Simulation summary

crystal  symmetry  case  method  remark  result
YRuIrSi2  I-4m2  -  DFT (PBEsol)  -  DOS near EF (about ±0.4 eV) 0.355 states/eV per atom
VSn2S2Se4  Cm  free-standing 2D crystal, 2 ML  HSE06+D3(BJ)  doubtful  calculated bandgap energy 0.22 eV
TaW3SSe7  Cm  Te-on-Se substitution (site 4 of 7), Te doping level: 14.3%  r2SCAN+D3(BJ)  -  DOS near EF (about ±0.4 eV) 0.280 states/eV per atom
Ti3AuAl2  Cmmm  (100) surface, 7.8 Å film  r2SCAN meta-GGA  -  DOS near EF (about ±0.2 eV) 1.027 states/eV per atom